r2SCAN ΔSCF on r2SCAN+rVV10 geometries predicts that a surface Zn atom (bonded to 3 O, and to O of the adsorbate; 1.3 Å below the adsorbate-free surface's top heavy atom) beside intact adsorbed EtOH on ZnO(0001) (wurtzite, hydroxylated, 5.6 bridging OH/nm²) (coverage 0.92 × 10¹⁴ cm⁻²) (remark: the slab has an unscreened polarization field; at best metastable, as a reacted form is lower; a bond of the surface opens) has a final-state component of the Zn 2p3/2 CLS (referenced to the substrate line) of 0.20 eV.